{"compound": "otherwise adsorbate-free InP(001) in the 2×4 mixed-dimer structure", "system": "reaction CH3* → CH3(g) (desorption of a radical) at a surface In atom, an adjacent P free of adsorbates, cell area 2.77 nm²", "method": "r2SCAN+rVV10", "length of the In-C bond before it breaks [Å]": 2.17}